Simulation summary

FeNiTlTeS (C222₁)
functional: SCAN
remark: not the ground state
magnetic moment: 0.7 μB per atom

rock-salt ZrN (Fm-3m), (001) surface, 6.8 Å film
functional: LDA
near-Fermi-level density of states (DOS, window half-width ≈ 0.2 eV): 0.335 states/eV per atom

InGa₅P₃As₃ (Pm), tin incorporated on the phosphorus sublattice (SnP) (site 2 of 3), sublattice concentration 1/6
functional: GGA-PBE
remark: doubtful: it includes the strain energy of another functional's geometry
energy of substitution: 1.6 eV

MgZnTe₂ (R3m), (112̄0)-oriented surface, d_slab = 11.0 Å
functional: PW91
ionisation energy: 5.5 eV

SiGe (P1)
functional: LDA
enthalpy of formation: 0.2 eV/atom

BiNbTe₄ (Pmn2₁)
functional: GGA-PBEsol
V/N: 30 A^3/atom

AgCdSb₃ (I4mm)
functional: LDA
V/N: 24 A^3/atom

CSi₅ (P6̄m2), boron incorporated on the silicon sublattice (BSi) (site 1 of 5), dopant: B, 10%
functional: GFN1-xTB (tight binding)
near-Fermi-level density of states (DOS, window half-width ≈ 0.4 eV): 0.226 states/eV per atom

BaZrAg₂Sb₄ (P4mm), tungsten incorporated on the zirconium sublattice (WZr), sublattice concentration 1/4
functional: PET-MAD-S 1.6 (machine-learned potential)
energy of substitution: 4.9 eV

WSSe (R3m), sheet, 3 layers
functional: LDA
remark: doubtful
E_vac − E_CBM: 3.6 eV

RuPt2 (Immm), neutral Pt vacancy, 27-atom cell
functional: MS2
near-Fermi-level density of states (DOS, window half-width ≈ 0.4 eV): 1.270 states/eV per atom

tetragonal tin monophosphide, (100)-oriented surface, d_slab = 5.7 Å
functional: RPBE
E_vac − EF: 4.7 eV

LiC (Immm), (100)-oriented surface, d_slab = 10.9 Å
functional: HSE06@PBE
theoretical band gap: 4.6 eV

PtNiSi₂ (Pmc2₁), (010)-oriented surface, d_slab = 11.7 Å
functional: r²SCAN
DOS at EF: 0.546 states/eV per atom

thorium(IV) silicate, thin film exposing the (110) face, thickness ≈ 13 Å, S substituted for the outermost O
functional: HSE
ionisation energy: 6.5 eV

Nb2CP (P63/mmc), Ta substituting for Nb, 1 in 16
functional: GGA-PBEsol
a-axis lattice constant: 3.263 Å
lattice constant c: 11.53 Å
average distance from the dopant site to its 3 nearest neighbors: 2.196 Å
per-atom volume change ΔV/V0: -0.006 %

Cs2AgYF6 (Fm-3m), neutral Y vacancy, 40-atom cell
functional: WC
remark: doubtful: the moment doesn't fit the electron count, so bands are partly filled on this k-mesh
net μ_spin per cell: 2.738 μB
maximum local spin moment: 0.509 μB

rutile GeO2 (P42/mnm), (100) surface, 8.9 Å film
functional: PBE+D3
E_vac − E_CBM: 6.2 eV

Ni₂AlAs (Pmc2₁)
functional: GGA-PBE
remark: without LO-TO splitting
highest-frequency Γ mode without LO–TO splitting: 339 1/cm

Al2B3N5 (Cm), neutral N vacancy (site 1 of 5), 30-atom cell
functional: r2SCAN+rVV10
theoretical maximum bandgap in the neighbourhood of the Fermi energy: 1.370 eV
theoretical E_LUMO − E_HOMO: 0.502 eV

Ti₃Mo₃C₄Si₂ (P3m1)
functional: MS2
remark: doubtful: it includes the strain energy of another functional's geometry
enthalpy of formation: -0.4 eV/atom

nickel monoaluminide, thin film exposing the (110) face, thickness ≈ 10 Å, Fe substituted for the outermost Al
functional: GGA-PBEsol
E_vac − EF: 4.8 eV

WCrSi₄ (C2/m)
functional: r²SCAN
enthalpy of formation: -0.3 eV/atom

cubic titanium(II) hydride
functional: r²SCAN
remark: doubtful: the average over energy may be far from the value at the Fermi level itself, and can even change the other way
near-Fermi-level density of states (DOS, window half-width ≈ 0.4 eV): 0.445 states/eV per atom

Ni₂Cu₃ (R3̄m)
functional: PET-OMat-S (machine-learned potential)
enthalpy of formation: 0.0 eV/atom

Cd3ZnS4 (P1), neutral Li interstitial, 32-atom cell, from the pure elements
functional: GGA-PBE
remark: doubtful: it includes the strain energy of another functional's geometry
formation energy E_f: 0.4 eV

Bi₂Sb₂SeSTe₄ (Cm)
functional: PBE+D3
V/N: 32 A^3/atom

Mo₃TlTe₃ (P6₃/m), (0001)-oriented surface, d_slab = 11.4 Å
functional: GGA-PBEsol
E_vac − EF: 4.6 eV

tetragonal diplatinum silicide, (100)-oriented surface, d_slab = 5.9 Å
functional: GGA-PBE
remark: doubtful: it includes the strain energy of another functional's geometry
surface energy: 1.4 J/m2

w-aluminium nitride, neutral nitrogen vacancy (VN), 36-atom host supercell, Al-rich regime
functional: PET-OMat-S (machine-learned potential)
formation energy E_f: 1.6 eV

Ta₂Mo₈Ge₃Si₃ (C2)
functional: PET-OMat-S (machine-learned potential)
enthalpy of formation: -0.3 eV/atom

WS3 (Pm-3m), Mo substituting for W, 1 in 8
functional: PET-OMat-S (machine-learned potential)
energy of substitution: 0.1 eV